[r²SCAN] Mn2PdTe4 (space group C2/m): bulk modulus B = 55 GPa
[r²SCAN] Ti2CO (space group I41/amd): bulk modulus B = 239 GPa
[r²SCAN] ZnBaOSe (space group Cmcm): bulk modulus B = 59 GPa
[r²SCAN+rVV10] ZnNiBa2 (space group R3m): bulk modulus B = 18 GPa